At the DFT-r2SCAN level, WNi2Zn [P4/mmm, No. 123] shows an EFG tensor eigenvalue V_zz for W of -0.18 ×10²¹ V/m², an asymmetry parameter of the electric field gradient at W of 0.00, an EFG tensor eigenvalue V_zz for Ni of 0.33 ×10²¹ V/m², an asymmetry parameter of the electric field gradient at Ni of 0.00, a modulus of the nickel nuclear quadrupole coupling e²Qq/h of 1.30 MHz and a highest-frequency Ni NQR line of 0.650 MHz.